Au1 Cu1 Zr2 [Pmma, orthorhombic]; r2SCAN meta-GGA; field gradient Vzz (Au) -12.9 ×10²¹ V/m²; field gradient's asymmetry (Au) 0.65
GeNb2O6 [Cc], F on O's site, site 4a at 0.06 0.08 0.29, in the growth that favours it most; r²SCAN with HSE06 band edges (remark: further charges may be stable); formation energy with Fermi level at valence band top (charge +1) -1.30 eV; formation energy with Fermi level at valence band top (charge 0) 1.03 eV
C₄H₆ClCuN₁₀ [P2/c, monoclinic]; r²SCAN+rVV10 shifted to the HSE06 gap; refractive index at 589 nm 1.59; direct absorption at 589 nm 28 per μm
Ba4 Na1 O12 Sb3 [Im-3m, cubic], La_Ba, optimal growth conditions for forming the defect; r²SCAN with HSE06 band edges (remark: further charges may be stable); formation energy with Fermi level at valence band top (charge +1) -2.21 eV; formation energy with Fermi level at valence band top (charge 0) 1.37 eV
In1 Mn1 S5 Sn2 [P2₁, monoclinic]; r²SCAN+rVV10; best other order less best altermagnet -105 meV per magnetic atom
ordered HgTe₀.₈S₀.₂ [R3m, rhombohedral], mobile electrons; r²SCAN+SOC (remark: The undoped crystal's own electrons and holes change the coefficient by 10 μV/K or more up to 10¹⁹ per cm³ at 300 K, up to 10²⁰ at 600 K and up to 10²⁰ at 900 K, and the second set's often at heavier doping and lower temperature too. Those values hang on the gap, and on giving electrons and holes the same relaxation time. r2SCAN usually makes a gap too narrow); Seebeck coefficient at 300 K (doping 1e+18 per cm³) -4 μV/K
IrY gate electrode on a-SiO₂; r2SCAN meta-GGA (remark: a learned potential made the glass); unrelaxed work of separation 1.717 J/m²
LaYTe3 [Cmcm], interstitial La, in the growth that favours it most; r²SCAN+rVV10 with HSE06 band edges (remark: further charges may be stable); formation energy with Fermi level at valence band top (charge +3) 0.72 eV; formation energy with Fermi level at valence band top (charge +2) 1.09 eV; formation energy with Fermi level at valence band top (charge +1) 1.57 eV; formation energy with Fermi level at valence band top (charge 0) 2.12 eV
Co1 In1 Sc4 [Immm, orthorhombic]; r2SCAN meta-GGA; field gradient Vzz (Co) 8.24 ×10²¹ V/m²; field gradient's asymmetry (Co) 0.51; quadrupole coupling size (Co) 83.7 MHz; highest NQR line (Co) 17.4 MHz; field gradient Vzz (In) -8.89 ×10²¹ V/m²; field gradient's asymmetry (In) 0.33
B3 Ga2 Li2 O9 Rb1 [P2/c, monoclinic], at T = 300 K; r2SCAN meta-GGA; frequency below which heat is carried (50%) 62 cm-1; frequency below which heat is carried (90%) 208 cm-1
Hg1 I2 In1 Tl1 [P2₁/m, monoclinic]; r²SCAN+rVV10; field gradient Vzz (Tl) 2.35 ×10²¹ V/m²; field gradient's asymmetry (Tl) 0.60; field gradient Vzz (Hg) 3.51 ×10²¹ V/m²; field gradient's asymmetry (Hg) 0.77; quadrupole coupling size (Hg) 32.9 MHz; highest NQR line (Hg) 18.0 MHz
VFeSb [P-3m1]; r2SCAN meta-GGA; mean Bader charge (V) 0.88 e; mean Bader charge (Fe) -0.11 e; mean Bader charge (Sb) -0.76 e
Fe6 Mg1 Sn6 [P6/mmm, hexagonal]; r²SCAN+SOC; orbital moments (spins along c, Fe) 0.077 μB; orbital moments (spins along a, Fe) 0.075 μB
Ca1 Ga2 P2 [P6₃/mmc, hexagonal], Hᵢ; DD-RSH-CAM; transition level above valence band (+1/0) 0.01 eV; transition level below conduction band (+1/0) 0.74 eV; transition level above valence band (0/-1) 0.01 eV; transition level below conduction band (0/-1) 0.74 eV
Ag1 Sr6 Zn1 [I4/mmm, tetragonal]; r2SCAN meta-GGA; states at Fermi level 0.60 per eV per atom; unenhanced Sommerfeld coefficient 11.28 mJ/(mol K²)
amorphous MgAl2O4, interstitial Ag; HSE06 hybrid DFT (remark: this method failed its lab check; a learned potential made the glass; the carrier often lies away from the defect); standard deviation over sites of the transition level above valence band (+3/+2) 0.46 eV; standard deviation over sites of the transition level above valence band (+3/+1) 0.15 eV
P1 Te2 Y4 Zn1 [P2/m, monoclinic]; r²SCAN+rVV10; states at Fermi level with spin-orbit coupling 0.47 per eV per atom
Br6 Mn1 Rb2 Sr1 [Fm-3m, cubic]; r²SCAN+SOC; orbital moments (spins along [1 1 −1], Mn) 0.012 μB; orbital moments (spins along [1 −1 0], Mn) 0.012 μB
R-3 CrGeTe3(0001) on R-3m KDyS2(0001); r²SCAN+rVV10 with HSE06 band edges (remark: 4f levels left out; this method missed its lab check); valence offset (film less substrate) -0.17 eV
Co1 Fe3 [P2₁/m, monoclinic]; r²SCAN+SOC; magnetic anisotropy constant 0.21 MJ/m³; magnetic anisotropy energy 0.015 meV per magnetic atom; magnetic anisotropy field 0.21 T; magnetic hardness parameter 0.20; bound on the energy product 379 kJ/m³
N1 Sr6 Zn1 [C2/m, monoclinic]; r²SCAN+rVV10; field gradient Vzz (Zn) -4.40 ×10²¹ V/m²; field gradient's asymmetry (Zn) 0.24; quadrupole coupling size (Zn) 13.0 MHz; highest NQR line (Zn) 3.85 MHz; field gradient Vzz (N) 0.29 ×10²¹ V/m²; field gradient's asymmetry (N) 0.81
Ni1 Rh1 Ti2 [P4/mmm, tetragonal]; r2SCAN meta-GGA; shear modulus 51.2 GPa; Young's modulus 141 GPa; universal anisotropy index 0.22
F1 O4 Se1 Y1 [C2/m, monoclinic], at T = 300 K; r2SCAN meta-GGA; lattice thermal conductivity 3.0 W/(m K); isotopically pure lattice thermal conductivity 3.0 W/(m K); lattice thermal conductivity in 100 nm grains 2.5 W/(m K); lattice thermal diffusivity 1.4 mm²/s; heat capacity weighted anharmonic linewidth percent of frequency 2.7
O7 Sr2 V2 [C2/m, monoclinic], at T = 300 K; r2SCAN meta-GGA; frequency below which heat is carried (50%) 58 cm-1